First-principles data

1. a-SnO₂ deposited on 4H-SiC: dielectric-dependent PBE0 (remark: a learned potential made the glass) calculated insulator gap 2.888 eV
2. Pm-3m SrTiO3(100) on P63/mmc WS2(0001): r2SCAN+rVV10 work of separation 0.47 J/m², shortest distance across 2.83 Å, interface dipole 0.24 eV
3. P-4m2 InGaAs2(112) [zincblende (110)] on F-43m CdSe(110), fit 2: r2SCAN+rVV10 with HSE06 band edges (remark: not checked against measurements) valence offset (film less substrate) 0.87 eV, conduction offset (film less substrate) 0.04 eV
4. InₓGa₁₋ₓSb (x = 0.625)/InAs heterostructure on AlSb(001): HSE06 + SOC electron barrier from the first layer into the second -0.720 eV, hole barrier from the first layer into the second 0.686 eV, calculated first layer's gap 0.210 eV, calculated second layer's gap 0.175 eV
5. c-BN (110)–MoIr interface: r²SCAN interface energy 4.02 J/m²
6. substitutional As on the Si site at the C49-TiSi₂(021)/Si(110) interface, 1.19·10¹⁴ at./cm²: r²SCAN (remark: an idealized interface; this method failed its lab check) shift of the electron barrier (doped less clean) -0.13 eV
7. Li₃As (0001) with a ZrSe₃ (001) overlayer: r2SCAN+rVV10 work of separation 0.66 J/m², shortest distance across 2.56 Å, interface dipole 2.14 eV
8. crystalline NbW in contact with a-ZrO₂: r²SCAN (remark: a learned potential made the glass) work function of the parted electrode 4.631 eV, unrelaxed work of separation 3.179 J/m²
9. Ni on GaAs(110): r2SCAN with HSE06 band edges (remark: this method failed a lab check: a barrier's change between two contacts on one III–V crystal; this method failed a lab check: a barrier's change between two nitrides or other such compounds on Si or Ge) electron barrier 0.56 eV, hole barrier 0.66 eV [experimental value: Ni on GaAs: Schottky barrier for electrons = 0.77 eV (n-type, NH4OH:H2O cleaned, as-deposited contact, current-voltage), Schottky barrier for holes = 0.62 eV (p-type, I-V)]
10. Mg₃Zn in contact with a-ZrO₂: r²SCAN (remark: a learned potential made the glass) work function of the parted electrode 3.532 eV
11. Ga₂AsP (112) [zincblende (110)]/CuGaSe₂ (110) interface, fit 2: HSE06 (remark: not checked against measurements) valence offset (film less substrate) 0.08 eV, conduction offset (film less substrate) 0.47 eV
12. HfSiO₄ (100)/Cd (0001) interface: r2SCAN+rVV10 spacing 2.46 Å
13. cubic ZnS (110)/Si (110) interface, fit 2: HSE06 (remark: this method missed its lab check) valence offset (film less substrate) -1.81 eV, conduction offset (film less substrate) 0.46 eV [experimental value: the interface of Si with ZnS: valence band offset = 0.7 eV (in size, (111) face)]
14. HfS₂/CdPSe₃ heterobilayer: r2SCAN+rVV10 with HSE06 band edges electron barrier from the lower sheet into the upper -0.984 eV
15. Pmmn Ag3Sn(100) on P63/mmc LiO(0001): r2SCAN+rVV10 shortest distance across 2.79 Å, interface dipole 1.52 eV
16. largely disordered RuZr in contact with a-HfO₂, interfacial oxygen 7 nm⁻²: r²SCAN (remark: a learned potential made the glass) work function of the parted electrode 3.894 eV